LiY3Pd2Mg2 (R-3m), cell parameters taken from LiY3Pd2Hg2
functional: GGA-PBE
average nearest-neighbor distance: 2.930 Å
mean distance d_avg of the 6 nearest atoms from the Mg site: 2.847 Å

LaBiAl2O6 (R32)
functional: SevenNet-0 (machine-learned potential)
frequency of the lowest Γ-point optical mode (negative values denote imaginary frequencies): -104.7 1/cm

NiAgAl2 (R3m), -1.5% (0001) biaxial strain
functional: MACE-MPA-0 (machine-learned potential)
average volume per atom: 14.8 A^3/atom

CoPd2Ni3 (Amm2), -3.6% (001) biaxial strain
functional: GGA-PBE
average volume per atom: 12.2 A^3/atom

beta-GaAlO3, -3% biaxial strain in (001), no Poisson relaxation
functional: vdW-DF2
direction-averaged hole mass m_h (harmonic mean): 2.442 m_0

BaSrZr2O6 (Amm2), ε_[001] = +2.4%, uniaxial
functional: LDA
electron effective mass m*: 0.51 m_0

MoSeTe (P-6m2)
functional: rev-vdW-DF2
remark: doubtful
direction-averaged hole mass m_h (harmonic mean): 0.918 m_0

vacancy-ordered double perovskite cesium tin(IV) iodide, ε_[111] = +1%, uniaxial
functional: PET-OMat-S (machine-learned potential)
remark: without LO-TO splitting
ω_max(Γ): 149 1/cm

GeSi5 (I-4m2), pressure: 4 GPa
functional: GFN1-xTB (tight binding)
frequency of the lowest Γ-point optical mode (negative values denote imaginary frequencies): 87.86 1/cm

YBiIn2O6 (P-3m1), +4.5% biaxial strain in (0001), no Poisson relaxation
functional: HSE06@PBE
calculated bandgap energy: 2.42 eV

BiInAsSb (R3m)
functional: MACE-MPA-0 (machine-learned potential)
remark: without LO-TO splitting
ω_max(Γ): 122 1/cm

HfTi5N6 (C2/m), +0.8% (010) biaxial strain
functional: GFN1-xTB (tight binding)
average volume per atom: 9.4 A^3/atom

rock-salt AgF (Fm-3m), +1.2% uniaxial strain along [001]
functional: TPSS
Fermi velocity averaged over the Fermi surface: 2.195 10⁵ m/s

La3Sc (Imm2), ε_[010] = +1.2%, uniaxial
functional: GGA-PBEsol
calculated bandgap energy: 0.00 eV

rock-salt VC (Fm-3m), -1.6% biaxial strain in the (001) plane
functional: GFN1-xTB (tight binding)
remark: without LO-TO splitting
ω_max(Γ): 484 1/cm

Mg2Ni9O13 (C2/m)
functional: PBE+U
E_f: -1.40 eV/atom